Calculated properties

At the DFT-PBEsol level, AgIn2NiBiSb (space group C2, monoclinic) (at 2 GPa) shows a lowest optical phonon frequency at Γ (imaginary shown as negative) of 33.88 1/cm. At the DFT-PBEsol level, spinel Sc2MgSe4 (space group Fd-3m, cubic) shows a lowest optical phonon frequency at Γ (imaginary shown as negative) of 60.78 1/cm, an average lattice thermal conductivity at 300 K of 5.398 W/m·K and an orientation-averaged phonon thermal conductivity at 300 K for isotopically pure material of 5.471 W/m·K. According to DFT (r2SCAN), Hf2Sn (space group Fmmm) has a volume per atom of 21.7 Å^3/atom. At the hybrid DFT (HSE06) level, Gd3ScO (space group Pm-3m) (at 4.5 GPa) (remark: not the ground state) shows a calculated electronic band gap of 0.00 eV. According to EV93, InAl4Sb5 (space group I-4m2, tetragonal) has a calculated E_g^dir of 1.393 eV. According to DFT-PBEsol, MgCdSe2 (space group R3m) (-3.6% uniaxial strain along [0001], other dimensions held) has a calculated electronic band gap of 1.31 eV. At the hybrid DFT (HSE06) level, InGa3PAs3 (space group P3m1, trigonal) shows a calculated E_g^dir of 0.788 eV. At the DFT-PBEsol level, Cd4ZnSeTe4 (space group I-4m2, tetragonal) (remark: without LO-TO splitting) shows a highest-frequency Γ mode without LO–TO splitting of 182 1/cm. According to MACE-MPA-0 (machine-learned potential), VInO2 (space group R-3m) has a bulk modulus of 123 GPa. According to hybrid DFT (HSE06), MgAg2Sn (space group P4/mmm) (remark: without LO-TO splitting) has a highest-frequency Γ mode without LO–TO splitting of 218 1/cm. According to DFT (r2SCAN), Ba2TcH7 (space group Cm, monoclinic) (remark: doubtful) has an average electron effective mass of 1.24 m_0. At the DFT-PBEsol level, AuMnS2 (space group R-3m, rhombohedral) shows a volume per atom of 16.5 Å^3/atom.